| compound | symmetry | case | method | remark | result |
|---|---|---|---|---|---|
| Ti₅Rh₄Al | P4/mmm | - | PBEsol | - | cell volume per atom 14.7 Å3/atom |
| Ta₂Zr₂MoP₅ | P-6m2 | - | PBEsol | - | lowest zone-centre optic mode frequency (negative when imaginary) 79.15 cm^-1; ρ_ph(300 K) in the ab plane 49.95 uOhm cm; phonon resistivity ρ_ph parallel to c at T = 300 K 315.2 uOhm cm; electron-phonon interaction constant lambda 0.404; 300 K electron mean free path 3.176 nm |
| NbRhAl2 | P4/mmm | - | MACE-MPA-0 (machine-learned potential) | - | elastic modulus C44 120.5 GPa; Poisson's ratio (Voigt–Reuss–Hill average) 0.294; longitudinal sound velocity v_l (polycrystalline) 6.471 km s⁻¹; isotropic aggregate V_S 3.493 km s⁻¹; elastic Debye temperature θ_D 470.9 K |
| Ta2MoWS8 | P1 | - | r2SCAN | doubtful: it includes the strain energy of another functional's geometry | enthalpy of formation -1.06 eV atom⁻¹ |
| Ta₂PtPd | Cmmm | - | BLYP | without LO-TO splitting | maximum zone-center phonon frequency (no LO-TO splitting) 180 cm^-1 |
| ScZrNi₂ | Amm2 | - | r2SCAN | - | enthalpy of formation -0.46 eV atom⁻¹ |
| CsKNa₂Te₂ | P4mm | - | PBEsol+D3 | - | calculated minimum direct energy gap 1.856 eV |
| InGaSe₂ | I4/mcm | lattice fixed to that of InGaTe₂ | PBEsol | doubtful: the gap is so narrow that the bands may be crossed or inverted | calculated VBM–CBM gap 0.08 eV |